Simulation summary

Within r²SCAN, an O atom (bonded to 1 In and 3 Zn; to 1 In, 1 Ga and 2 Zn without the defect; 3.99 Å from the defect) at interstitial H (charge -1; as a hydroxyl; nearest metals Ga at 2.4 Å, Zn at 2.5 Å, Ga at 2.7 Å, In at 2.9 Å and Zn at 3.0 Å) in low-density amorphous InGaZnO4 (5.53 g/cm³) (remark: such values missed their lab check; a learned potential made the glass; metals trap two of the electrons, and in HSE06 such forms are almost never as stable as charge +1; includes a lasting rearrangement of the glass) is found to have a C_Q (e²qQ/h) of ¹⁷O of 3.72 MHz and a η (EFG) of 0.45.